trigonal ordered CdSe$_{0.8}$S$_{0.2}$ in P3m1
functional: HSE06
calculated minimum direct band gap: 1.54 eV
calculated band gap with SOC: 1.41 eV